Calculated properties

[r²SCAN with HSE06 band edges] wurtzite indium nitride, Agᵢ, atoms exchanged with reservoirs of the pure elements (remark: an unsure finite-size correction; a lower state may be missing; not checked against measurements): formation energy with Fermi level in mid gap = 2.73 eV, most stable charge with Fermi level in mid gap = 1 e
[PBEsol on HSE06 geometries] wurtzite AlN (space group P63mc), Ti on Al's site, charge 0, spin 1/2, about Cs symmetry, nucleus: Al with 4 N at 1.86 to 1.90 Å, 3.17 Å from the atom with the most spin, mean of 2 alike: quadrupole coupling eQVzz/h of ²⁷Al = 1.94 MHz, net spin on the atom (in its Voronoi cell) = 0.007 electrons
[transition-state theory on r²SCAN+rVV10] amorphous TiSi2O6, one CO2 molecule, at one cell's bottleneck, in a ring of 3 Ti, 3 Si and 6 O atoms, centred 2.28 Å from the nearest atom of the undisturbed glass, closest contact O to O 2.58 Å (remark: not checked against measurements; a learned potential made the glass; may hold only below about 10^3 Pa; for the intact gas, which may also react with the glass; uncertain by an order of magnitude or more; a real film may be far more permeable): log10 of the permeability in mol/(m s Pa) (that cell's, dilute gas, 25 °C) = -29.4
[optB88-vdW//rev-vdW-DF2] reaction Ru(EtCp)(dmpd)* → Ru(dmpd)* + (EtCp)* on Ru(10-15) precovered with 5.9 O per nm², 1.69 nm² cell, dmpd: 2,4-dimethylpentadienyl (remark: the same calculation in rev-vdW-DF2 missed its lab check on clean surfaces' barriers; the layer rearranges into a higher form than its reference, and a lower one may exist; the barrier may be far too high, as the path may not begin at the reactant's lowest pose; the search may have missed a lower arrangement of the layer): activation barrier from the adsorbed reactant = 2.35 eV
[HSE06-D3(BJ)//r²SCAN+rVV10] bare rutile-phase GeO₂(110) slab, reaction Ge* + SiCl4(g) → [1 Si in Ge's place]* + GeCl4(g) at a top Ge atom (originally bonded to 5 O), 1.43 nm² surface cell (remark: not checked against measurements; sensitive to the slab's thickness): reaction energy of the conversion = -1.12 eV
[HSE06 on r²SCAN geometries] amorphous In-Ga-Zn oxide (In:Ga:Zn = 2:1:1), O atom (bonded to 2 Ga and 1 Zn; 3.07 Å from the defect) at an O vacancy with one H 2.1 Å away (charge -1; as H on metal; the missing O was bonded to 2 In and 1 Ga; the metals nearest to the vacant site are Ga at 1.5 Å, In at 1.7 Å, In at 2.3 Å, Ga at 3.8 Å and In at 3.9 Å) (remark: such values missed their lab check; a learned potential made the glass; metals trap two of the electrons, and in HSE06 such forms are almost never as stable as charge +1; the sign means little, as η is near 1): quadrupole coupling C_Q of ¹⁷O = -4.97 MHz
[DD-PBE0 on HSE06 geometries] α-Al2O3 (space group R-3c), Ir on Al's site, charge +1, spin 1/2, about C3 symmetry, nucleus: Al with 6 O at 1.83 to 2.01 Å, 2.85 Å from the atom with the most spin, mean of 3 alike (remark: the isotropic part lacks core polarization): isotropic ²⁷Al hyperfine coupling a = 5.41 MHz, axial ²⁷Al hyperfine coupling b (A∥ = a + 2b) = 0.89 MHz
[PBEsol ΔSCF on HSE06 geometries] Al₂O₃ on (001)-oriented Si, Si atom (bonded to 1 O at 1.81 Å and 2 Si at 2.33 Å; 0.0 Å from the defect's centre; 0.6 Å into the Si from the interface) at a Si dangling bond (backed by two Si and one O) (charge -1; 0.6 Å into the Si from the interface) in a stack (remark: atoms' shifts narrowly missed their lab check; one small model of the interface; the frozen core made Si's shifts 12% too large in test molecules): core-level Si 2p binding-energy shift (relative to the same atom without the defect) = -0.81 eV, initial-state part of the Si 2p shift (relative to the same atom without the defect) = -0.53 eV, final-state (screening) part of the Si 2p shift (relative to the same atom without the defect) = -0.28 eV
[PBEsol on HSE06 geometries] monoclinic zirconia (space group P2₁/c, monoclinic), Mo_Zr, charge -1, spin 3/2, about C1 symmetry, nucleus: O with 2 Zr at 2.04 to 2.12 Å and 1 Mo at 2.12 Å, 2.12 Å from the atom with the most spin: isotropic ¹⁷O hyperfine coupling a = 2.50 MHz, axial ¹⁷O hyperfine coupling b (A∥ = a + 2b) = 1.23 MHz, quadrupole coupling eQVzz/h of ¹⁷O = -2.05 MHz, net spin on the atom (in its Voronoi cell) = 0.074 electrons
[DFT (PBEsol)] single Cu adatom on a coherently strained Ag bilayer on a substrate of Pt(111) (remark: not checked against measurements; the added element's arrangement is assumed): hopping diffusion barrier in the easiest direction = 0.064 eV
[HSE06 hybrid DFT] α-quartz silica, S_O–Hᵢ, net spin moment: 0 μB for charge +1, 1 μB for charge 0, metastable defect configuration for charge 0 (remark: one charge is never the lowest (negative U); one vibration describes it poorly; from an extrapolated curve; such barriers missed their lab check, and real ones can be far lower): classical capture barrier from the configuration-coordinate curves (electron capture at charge +1) = 0.02 eV, Marcus capture barrier (electron capture at charge +1) = 0.15 eV
[LAK on r²SCAN geometries] amorphous InGaZnO_x (In/Ga/Zn molar ratio 5/1/3), O atom (bonded to 4 In and 1 Zn; 3.61 Å from the defect) at interstitial H (charge -1; as a hydroxyl; nearest metals Ga at 2.3 Å, Zn at 2.4 Å, In at 2.7 Å, Zn at 2.8 Å and In at 2.9 Å) (remark: such values missed their lab check; a learned potential made the glass; it may ionize in a larger cell; metals trap two of the electrons, and in HSE06 such forms are almost never as stable as charge +1; includes a lasting rearrangement of the glass): quadrupole coupling C_Q of ¹⁷O = -1.50 MHz
[r2SCAN meta-GGA] initially bare Si(100), with buckled dimers (p(2×2)), then modified (added HBr: 6.8 per nm²), recoil ejection of H from the surface, kick along the outward normal to the H atom, which has 1 H-Si bond to the surface and lies 1.61 Å below the highest atom, 1.18 nm² cell at 0 K (remark: Bader's method divides the host's own bonds unreliably): mean Bader charge of the Si bonded to it (before the kick) = 1.83 e
[G0W0@ωB97X-D3(BJ)//ωB97X-D3(BJ)] gaseous AsH(NMe2), name: (dimethylamido)hydridoarsenic (remark: not checked against measurements): binding energy of occupied level 13 (counted from the highest, with levels of like energy grouped) = 18.9 eV, binding energy of occupied level 14 (counted from the highest, with levels of like energy grouped) = 21.2 eV, binding energy of occupied level 15 (counted from the highest, with levels of like energy grouped) = 21.3 eV, binding energy of occupied level 16 (counted from the highest, with levels of like energy grouped) = 23.3 eV, binding energy of occupied level 17 (counted from the highest, with levels of like energy grouped) = 28.1 eV
[harmonic transition-state theory on RPBE//rev-vdW-DF2] C–O bond scission in CO* to give C* and O* on Mo(110) at a precoverage of 10.7 F/nm², surface cell area 1.12 nm² (remark: the layer has a lower arrangement that the search missed): log10 of the backward rate constant in s⁻¹ (300 °C, per site at unit coverages) = -12.3
[r²SCAN+rVV10] wurtzite Al₀.₇₅Sc₀.₂₅N with Si on 8.33% of the cation sites and C on 8.33% of the anion sites, fully relaxed, one Al₃₂Sc₁₂Si₄C₄N₄₄ SQS, lowest unconstrained polarization switching pathway found for 48 f.u.: volume per cation site (at the transition state) = 22.68 Å³, c/a ratio (at the transition state) = 1.540, calculated band gap (at the transition state) = 2.52 eV
[PBEsol on r²SCAN geometries] an extra Rh atom in amorphous Si2N2O, mean over cells' lowest sites (remark: not checked against measurements; a learned potential made the glass; the guest binds to a flaw of the glass in some cells; this method may prefer other sites): transition level above valence band (+1/0) = 0.49 eV
[rev-vdW-DF2] elementary step CH₂C(O)CHCCCH* + * → CH₂C(O)CHCC* + CH* on Rh(100) (remark: this method missed its lab check): activation barrier from the adsorbed reactant = 0.79 eV
[harmonic transition-state theory on optB88-vdW//rev-vdW-DF2] CCHCHCC(ads) → CHCHC(ads) + C2(ads) on η2-phase CuAl(001), Al/Cu-terminated, Miller indices referred to axes b < c < a (remark: the same calculation in rev-vdW-DF2 missed its lab check on barriers): log10 of the forward rate constant in s⁻¹ (200 °C) = -5.4, log10 of the forward rate constant in s⁻¹ (300 °C) = -2.3, log10 of the forward rate constant in s⁻¹ (400 °C) = -0.1, log10 of the backward rate constant in s⁻¹ (300 °C, per site at unit coverages) = 7.6
[r²SCAN+rVV10//rev-vdW-DF2] the reaction Ni(iPr-amd)2* → Ni(CH3CH(CH2)NC(CH3)NCH(CH3)CH3)(iPr-amd)* + H* on Al/Ni-terminated NiAl(110) precovered with 4.9 C2H5 per nm², 1.64 nm² cell, iPr-amd: N,N'-diisopropylacetamidinate (remark: the same calculation in rev-vdW-DF2 missed its lab check on clean surfaces' barriers; the barrier may be too high, as the path starts above the reactants' lowest state): activation barrier from the adsorbed reactant = 2.12 eV, energy of the transition state relative to the gas-phase reactant = 1.13 eV
[DFT (PBEsol)] amorphous InGaZnO₄ surface with 6.9 OH groups per nm², band of the O-H stretch of OH bonded to two Zn (one mode per cell) at the reacting site before the step O-H* + SiH3(NiPr2) → O-SiH3* + HNiPr2, cell area 1.2 nm² (remark: such values missed their lab check in r2SCAN+rVV10; one small patch, and a learned potential made the glass): harmonic wavenumber = 3642 cm-1
[r²SCAN+rVV10] 8-formula-unit BaTiO₃ perovskite supercell with 1 Cd substituted for Ba, stress-free, space group Cm (remark: not checked against measurements; functionals give different space groups): mean bond length of Ba = 2.821 Å, shortest bond of Ba = 2.731 Å, effective coordination number of Ba = 11.8, largest displacement of Ba from its ideal site = 0.16 Å, mean bond length of Cd = 2.522 Å, shortest bond of Cd = 2.392 Å
[ωB97M-V/SMD//B3LYP-D4] the first transition state in the aqueous oxidation of the Si-Ge bond of SiH(GeH3)2-GeH3 (a cluster model of SiGe) by ClO⁻, 3 further explicit waters, etchant at 1 mol/L, multistep oxidation; at this point: Si-O forms: Si-Ge Wiberg bond order (bond to the leaving group) = 0.98, intrinsic atomic orbital charge on the central Si = 0.31 e, intrinsic atomic orbital charge on the leaving Ge = 0.22 e, Si-O Wiberg bond order (forming bond) = 0.19
[ωB97M-V//ωB97X-D3(BJ)] the reactant complex of the gas-phase protolysis YCl3 + N2H4 → Y(NH2NH)Cl2 + HCl, singlet (remark: not checked against measurements): enthalpy at 298 K relative to the separated reactants = -153.4 kJ/mol
[harmonic transition-state theory on RPBE//rev-vdW-DF2] reaction Co(iPr-amd)2* → Co(iPr-amd)* + iPr-amd* on Si-terminated CoSi2(111) precovered with 0.7 iPr-amd per nm², 1.49 nm² cell, iPr-amd: N,N'-diisopropylacetamidinate (remark: a lower path may have been missed; only an estimate, as no saddle converged; may be too fast, as any rise to the separated fragments isn't counted; may be bound too weakly, as this method favours another spin; the reactant is unbound in this method, so this means little): log10 of the forward rate constant in s⁻¹ (200 °C) = -0.9, log10 of the forward rate constant in s⁻¹ (300 °C) = 1.7, log10 of the forward rate constant in s⁻¹ (400 °C) = 3.6
[HSE06 hybrid DFT] ordered Mg₀.₅Zn₀.₅Se (space group P4̄m2, tetragonal), Sr_Mg, chemically ordered alloy, elemental reservoirs (Δμ_i = 0 for all species) (remark: not checked against measurements): formation energy with Fermi level in mid gap = -0.17 eV, most stable charge with Fermi level in mid gap = 0.00 e, formation energy with Fermi level at valence band top (charge 0) = -0.17 eV
[PBE0-D3(BJ)/SMD//B3LYP-D4] Ge-N bond breaking by aqueous H₃PO₄ etchant on surface-oxidized Ge nitride (surface cluster model GeF₃-NHGe(OH)₃), with 3 extra explicit water molecules and 1 M etchant, via an associative route (remark: this method missed its lab check): Gibbs energy barrier at 25 °C (largest rise from the reactants or any minimum reached first) = 62.4 kJ/mol, log10 of the Eyring rate per bond in s⁻¹ (25 °C, 1 mol/L of etchant) = 1.9
[PBEsol on HSE06 geometries] 4H-silicon carbide, Mg_Si–Oᵢ, 4H polytype, charge +1, spin 1/2, on the quasi-cubic site of Si, about C1 symmetry, nucleus: Mg with 1 O at 1.99 Å and 4 C at 2.02 to 2.46 Å, part of the defect, 2.1 Å from the atom with the most spin: quadrupole coupling eQVzz/h of ²⁵Mg = -15.1 MHz, net spin on the atom (in its Voronoi cell) = 0.047 electrons
[optB86b-vdW] parallel bilayer of CdI2-type ZnBr2 on HfSe2 in AbC CaB stacking, stacking notation starts at the bottom, capitals mark anions, common in-plane lattice imposed on the layers (remark: not checked against measurements; sensitive to the choice of valence shells): energy relative to AbC AbC stacking = 68.11 meV per unit cell, interlayer spacing between the facing atomic planes = 3.732 Å
[ωB97M-V/C-PCM//B3LYP-D4] reaction of the silicon oxynitride model cluster Si(NH₂)₃-OSiH₃ with aqueous H₂F₃⁻ to break the Si–O bond, with 3 extra explicit water molecules and 1 M etchant, via an associative route (remark: this method missed its lab check): Gibbs energy of the reactant complex relative to the separated reactants (25 °C) = 17.8 kJ/mol, Gibbs energy of the first transition state relative to the separated reactants (Si-F forms and H transfer, 25 °C) = 41.4 kJ/mol, Gibbs energy of the first intermediate relative to the separated reactants (adduct, 25 °C) = -27.9 kJ/mol, Gibbs energy of the second transition state relative to the separated reactants (2 H transfers, 25 °C) = -0.9 kJ/mol, Gibbs energy of the second intermediate relative to the separated reactants (adduct, 25 °C) = -27.8 kJ/mol, Gibbs energy of the third transition state relative to the separated reactants (Si-O forms and H transfer, 25 °C) = 13.6 kJ/mol
[HSE06-D3(BJ)//r²SCAN+rVV10] bare wurtzite ZnO(10-10), etch step SOCl2(g) → Cl (on 2 Zn) + SOCl (on 1 O and 1 Zn), with the surface's Zn-O formed, and Zn-O parted (SOCl2 breaking its S-Cl bond), 1.34 nm² cell (remark: not checked against measurements; a lower product lies off this path): reaction energy (from the separated reactants to the product) = -3.19 eV
[HSE06 on r²SCAN geometries] amorphous InGaZnO_x (In/Ga/Zn molar ratio 1/2/1), O atom (bonded to 1 In, 1 Ga and 2 Zn; 3.32 Å from the defect) at interstitial H (charge +1; as a hydroxyl; nearest metals In at 2.6 Å, Zn at 2.7 Å, In at 2.8 Å, Zn at 2.9 Å and In at 3.0 Å) (remark: such values missed their lab check; a learned potential made the glass; the sign means little, as η is near 1): quadrupole coupling C_Q of ¹⁷O = 3.38 MHz